First-principles data

At the PBE0-D3(BJ)//ωB97X-D3(BJ) level, the gas-phase dissociative electron attachment e⁻ + Fe(iPr-amd)2 → Fe(iPr-amd)⁻ + iPr-amd (iPr-amd: N,N'-diisopropylacetamidinato) (remark: not checked against measurements) shows a thermodynamic energy threshold E_thr at 0 K of 3.83 eV.
According to CCSD(T)//ωB97X-D3(BJ), the gas-phase dissociative ionization e⁻ + MoCl3(NMe2) → MoCl2(NMe2) + Cl⁺ + 2 e⁻ (remark: not checked against measurements) has a thermodynamic energy threshold E_thr at 0 K of 16.29 eV.